Simulation summary

Q: What does EAM (force field) give for NiAl3 (R-3m) (remark: doubtful: it relaxed to a cell whose proportions differ from the given one's by over 8%)?
A: The mean atomic volume is 15.3 A^3/atom.

Task: estimate the PBE+D3(BJ) result for MoVSSe3 (P3m1).
Answer: net magnetic moment μ 0.13 μB/atom

Q: What does PET-MAD-S 1.6 (machine-learned potential) give for TaNbMo3 (Cm)?
A: The B0 is 169 GPa.

Task: estimate the r²SCAN result for ordered Si0.5Ge0.5 (P3m1) (+2% strain along [0001], no Poisson relaxation).
Answer: theoretical band gap 0.64 eV
Experimentally, Si0.5Ge0.5 (alloy, amorphous) has an optical gap of 1.45 eV (film, hydrogenated a-Si,Ge:H, about 50 at.% Ge, glow discharge, Tauc plot).

Task: estimate the GGA-PBEsol result for ordered Hg0.5Zn0.5S (Cm) (+3% strain along [010], no Poisson relaxation).
Answer: electron band mass 0.07 m_e

Q: What does GGA-PBE give for a sheet of GaTe (remark: without LO-TO splitting)?
A: The highest optical phonon frequency at Γ is 283 1/cm.

Task: estimate the PBE+D3(BJ) result for ZrSn2S4Se2 (P3m1).
Answer: enthalpy of formation -0.84 eV/atom

Q: What does MACE-MPA-0 (machine-learned potential) give for HgBe3S3Se (P3m1)?
A: The mean atomic volume is 18.0 A^3/atom.

Q: What does LDA give for CdSiBi2 (P3m1) (remark: without LO-TO splitting)?
A: The highest optical phonon frequency at Γ is 309 1/cm.

Q: What does GGA-PBEsol give for Cs2Ga2Br3Cl3 (Fmm2)?
A: The hole effective mass (harmonic mean over directions) is 0.551 m_e.

Q: What does r²SCAN give for Ga2AlSb3 (P3m1)?
A: The theoretical band gap is 0.56 eV.

Task: estimate the LDA result for RhCu3 (Cmmm) (ε_biax = -0.75% in the (001) plane).
Answer: density of electronic states g(E) within roughly 0.2 eV on either side of the Fermi level 0.709 states/eV per atom and ⟨vF⟩ 3.947 10⁵ m/s

Q: What does GGA-PBE give for ordered Hf0.5Zr0.5O2 (Pmn21) (external pressure of 2 GPa)?
A: The mean atomic volume is 12.8 A^3/atom.

Q: What does GGA-PBE give for YAl2N3 (P3m1)?
A: The softest optical mode frequency at q = 0 (negative if unstable) is 83.92 1/cm.

Q: What does r²SCAN give for Fe3PdNi2 (C2/m) (ε_biax = +2% in the (001) plane)?
A: The net magnetic moment μ is 1.73 μB/atom.

Q: What does GGA-PBEsol give for ordered Zr0.5Ti0.5O2 (P21/m)?
A: The mean atomic volume is 11.3 A^3/atom.